Simulation summary

Formula, System, Theory, Remark, "Permeation barrier (highest point on the lowest-barrier path through the glass, relative to the free gas) [eV]", "Diffusion barrier (highest point on the lowest-barrier path through the glass, relative to the lowest-energy site) [eV]"
a-SiN:H with 20 at.% H (Si44N62H26 model), "one Xe atom, in one cell's bottleneck window, ringed by 9 silicon and 9 nitrogen atoms, centered 1.68 Å from the nearest atom of the unperturbed matrix, closest approach 2.42 Å between xenon and hydrogen", rev-vdW-DF2 on r2SCAN+rVV10 geometries, not checked against measurements; the glass is a bond-switching model, 3.33, 3.81